Formula & Space group & Functional & Density of states within about 0.2 eV of the Fermi energy [states/eV per atom] \\
\hline
CGe$_{2}$Si$_{5}$ & R3m & PBEsol & 0.112 \\